Simulation summary

η-AuSn$_4$(001) surface (Ccce), 6.4 Å film by DFT (PBEsol) => theoretical band gap 0.0 eV